{"formula": "BaCrF6", "sg": "R-3m", "case": "at 8 GPa", "xc": "r2SCAN", "remark": "doubtful: the run may have ended in a false, metastable or unconverged electronic or spin state", "density of states N(E) averaged over approximately E_F ± 0.2 eV [states/eV per atom]": 0.613}
{"formula": "Sc3RuAg2 intermetallic", "sg": "P4/mmm", "xc": "HSEsol", "density of states N(E) averaged over approximately E_F ± 0.2 eV [states/eV per atom]": 0.499, "isotropic shear modulus μ (Hill approximation) [GPa]": 47.41, "Hill-averaged Young's modulus [GPa]": 124.0, "C11 [GPa]": 192.3, "C12 [GPa]": 68.81, "C13 [GPa]": 77.50}
{"formula": "La2GaTe", "sg": "Cmcm", "xc": "r2SCAN", "density of states N(E) averaged over approximately E_F ± 0.2 eV [states/eV per atom]": 0.670}
{"formula": "AgLa2Y intermetallic", "sg": "P4mm", "case": "on the lattice of MgLa2Y", "xc": "HSE06", "density of states N(E) averaged over approximately E_F ± 0.2 eV [states/eV per atom]": 1.121, "average Fermi velocity [10⁵ m/s]": 3.146}